Computed values

## Ge2Si in I-4m2, ε_biax = +2% in the (110) plane, all other strains zero
Tersoff (force field) results
lowest optical phonon at the zone centre (negative if imaginary): 134.6 cm⁻¹